Computed values

crystal	symmetry	method	remark	result
Cu2Fe3Sb(PO4)6	P1	r²SCAN+U	-	calculated band gap 1.26 eV
Ca$_{3}$La$_{3}$Pd$_{4}$	Amm2, No. 38	r2SCAN	metallic, and in good metals electrons carry most of the heat	bulk over shear modulus 3.14; longitudinal sound speed 3.52 km/s; transverse sound speed 1.66 km/s; mean sound speed 1.87 km/s; Debye temperature 186 K; minimum lattice thermal conductivity 0.43 W/(m K)
YNi$_{4}$CuSn$_{2}$	R$\bar{3}$m, No. 166	r2SCAN	-	electrons per atom (filled shells, Y 4d) 2.1; band centre from the Fermi level (filled shells, Y 4d) -2.10 eV; electrons per atom (filled shells, Ni 3d) 9.0; band centre from the Fermi level (filled shells, Ni 3d) -1.81 eV; electrons per atom (filled shells, Cu 3d) 9.7; band centre from the Fermi level (filled shells, Cu 3d) -2.98 eV
Ba2NpSe2S2	I4/mmm	r²SCAN+rVV10	-	largest spin moment within a sphere 2.84 μB
PbGd$_{2}$F$_{8}$	C2/m, No. 12	r2SCAN	-	sizes of spin moments (with spin-orbit coupling, Gd) 6.84 μB
Hf$_{3}$Al	P6$_{3}$/mmc, No. 194	r2SCAN	-	interband ε2 (0.5 eV) 82; interband ε2 (0.75 eV) 50; interband ε2 (1 eV) 43; interband ε2 (1.25 eV) 36; interband ε2 (1.5 eV) 32; interband ε2 (2 eV) 18
AuTl2	I4/mcm	r2SCAN	-	interband ε2 (3 eV) 9.5; interband ε2 (5 eV) 4.0
YPd$_{2}$Sn$_{2}$	P4/nmm, No. 129	r2SCAN	-	width of hyperbolic range 0.00 eV; mean interband ε2 from 800 to 2500 nm 23
TaNbV$_{2}$O$_{6}$	R3, No. 146	r²SCAN+U	-	electrons per atom (filled shells, O 2p) 5.0; band centre from the valence band top (filled shells, O 2p) -6.23 eV
antiperovskite Ni$_{3}$ZnC	-	r2SCAN	-	mean Bader basin volume (Ni) 10.7 Å³; mean Bader basin volume (Zn) 12.1 Å³; mean Bader basin volume (C) 7.8 Å³
Cm2SBr4	C2/c	r²SCAN+rVV10 shifted to the HSE06 gap	-	refractive index at 589 nm (along b) 2.24; refractive index at 589 nm (nearly perpendicular to the bc plane) 2.28; refractive index at 589 nm (at 7° from c) 2.30
Sc2PtSb	Amm2	r2SCAN	-	mean Bader basin volume (Sc) 11.6 Å³; mean Bader basin volume (Pt) 30.6 Å³; mean Bader basin volume (Sb) 31.2 Å³